Within r²SCAN, the neutral point defect V_{Ir} (next to 4 Co and 8 Ir) in CoIr₃ (Pmmm) (periodic cell with 32 atoms) is found to have a N(E) within ~0.4 eV of EF of 1.016 states/eV per atom, a spin polarization around the Fermi energy of -11.72 %, a net spin magnetisation per cell of 16.28 Bohr magnetons and a maximum site-projected spin moment of 2.006 Bohr magnetons. The point defect Na_{Zr} in Pd₃ZrGe₂ (Pmc2₁) (1/4 substitution) was studied in GGA-PBEsol, where its N(E) within ~0.4 eV of EF equals 0.487 states/eV per atom. SnCdNaKS₄ (I4̄) was studied in HSE, where its unit-cell parameter a equals 6.954 Å, its lattice constant c equals 9.070 Å, its density equals 3.191 g/cm^3, its avg. NN distance rNN equals 2.565 Å and its minimum atomic pair distance r_min equals 2.392 Å. Within GGA-PBEsol, the (100) GaCu₇Si₂ surface (I4/mmm) (thickness t = 5.9 Å) is found to have a N(E) within ~0.2 eV of EF of 0.319 states/eV per atom. Within vdW-DF-cx, the (010) Ga₂Sr₂Ge surface (C2/m) (thickness t = 8.4 Å) is found to have a calculated band gap of 0.00 eV. Within HISS, Pt₄Rh₅CuRu₁₀ (P3m1) (distant dopant pair) is found to have a N(E) within ~0.4 eV of EF of 0.807 states/eV per atom. Within SevenNet-0 (machine-learned potential), PtV₃S₇Te (R3m) is found to have a second-order elastic constant C44 of 19.11 GPa, a highest Γ-point phonon frequency of the simulation cell of 385.4 cm^-1, a polycrystalline Poisson's ratio ν (Hill average) of 0.328, a longitudinal sound speed in the polycrystalline material of 3.552 km/s, a polycrystalline transverse sound velocity of 1.798 km/s and an elastic Debye temperature θD of 223.1 K. Within r2SCAN+rVV10, the (110) ZnNi₂Mo surface (P4/mmm) (thickness t = 9.3 Å) is found to have a γ_surf of 2.74 J/m2. Within GGA-PBEsol, the (112̄0) Al₄Cu₂Co surface (R3̄m) (thickness t = 4.1 Å) (remark: doubtful) is found to have a N(E) within ~0.2 eV of EF of 0.682 states/eV per atom. Within HSE, the (110) ordered In₀.₅Al₀.₅As₀.₅Sb₀.₅ surface (Pmn2₁) (thickness t = 7.5 Å) is found to have a calculated lowest direct band-gap energy E_dir of 1.782 eV. CrV₇ (I4/mmm) was studied in GGA-PBEsol, where its enthalpy of formation equals -0.02 eV atom⁻¹. Within r²SCAN, the (001) AlNiRu surface (Cmcm) (thickness t = 9.4 Å) (remark: doubtful: it includes the strain energy of another functional's geometry) is found to have a γ_surf of 2.22 J/m2. The neutral point defect V_{As} (site 4 of 7) in Al₄In₃As₇ (Cm) (supercell size: 42 atoms, reference: pure elements) was studied in r²SCAN, where its E_form equals 4.02 eV. the (010) Pd₃La₃Ge surface (Imm2) (thickness t = 4.3 Å) was studied in r2SCAN+SOC (remark: doubtful: it includes the strain energy of another functional's geometry), where its γ_surf equals 1.04 J/m2. ordered Zr₀.₅Ti₀.₅Te₀.₅SeS₀.₅ (P2/m) was studied in r2SCAN+rVV10 (remark: doubtful: it includes the strain energy of another functional's geometry), where its alloy formation enthalpy from the P2/m parent compounds ZrTiSe₂S₂ and ZrTiTe₂Se₂ equals 11.09 meV atom⁻¹. Au substituting for Zn in Cu4Zn4Al (I4/mmm) (1 in 12) was studied in SCAN+rVV10 (remark: doubtful: it includes the strain energy of another functional's geometry), where its ΔE_sub equals -0.51 eV. Within r²SCAN, a neutral Al vacancy (site 5 of 5) in InGa2Al5N8 (P3m1) (64-atom cell) (remark: doubtful: the moment doesn't fit the electron count, so bands are partly filled on this k-mesh) is found to have a net spin magnetisation per cell of 2.528 Bohr magnetons and a maximum site-projected spin moment of 0.528 Bohr magnetons. Within HSE, strontium thioaluminate (SrAl₂S₄) (Cccm) is found to have a calculated maximum bandgap in the neighbourhood of the Fermi energy of 5.015 eV and a calculated energy of the lowest unoccupied state relative to the highest occupied state of 5.015 eV. Within r²SCAN, the (112̄0) ZnAgHf surface (P6̄m2) (thickness t = 4.5 Å) is found to have a vacuum work function of 4.32 eV. Ti substituting for Bi in Cu2BiInSe4 (I-42m) (1 in 4) was studied in r²SCAN, where its calculated maximum bandgap in the neighbourhood of the Fermi energy equals 0.477 eV and its calculated energy of the lowest unoccupied state relative to the highest occupied state equals 0.477 eV. Within BEEF-vdW, the point defect Cl_{Se} (site 1 of 4) in YPSe₄ (P1̄) (1/16 substitution) is found to have a net spin magnetisation per cell of 0.999 Bohr magnetons and a maximum site-projected spin moment of 0.209 Bohr magnetons. The neutral point defect Cu_{Ga} (3-fold site) in Ga₃Cu₂Zr₂ (P2₁/m) (supercell size: 28 atoms, reference: pure elements) was studied in optB88-vdW (remark: doubtful: it includes the strain energy of another functional's geometry), where its E_form equals 1.06 eV. Within DFT-LDA, the (112̄0) β-uranium disilicide surface (thickness t = 6.0 Å) is found to have a vacuum work function of 4.07 eV. In experiments on USi2 (phase not stated), the work function is 3 eV (thermionic emission). BaGeAs₂ (I4̄2d) was studied in r²SCAN, where its hole eff. mass (directional harmonic avg.) equals 0.271 m0, its arithmetic mean of the Voigt and Reuss shear moduli equals 20.03 GPa, its E_VRH equals 52.13 GPa, its second-order elastic constant C11 equals 94.83 GPa, its second-order elastic constant C12 equals 44.94 GPa and its second-order elastic constant C13 equals 26.55 GPa.